When the water-solvated [ScF3(H2O)3] complex (singlet state, octahedral geometry) is calculated with ωB97M-V/SMD//B3LYP-D4 with no outer waters, the Sc-F bond order (Wiberg) is 0.62 and the WBI(Sc–OH₂) is 0.27.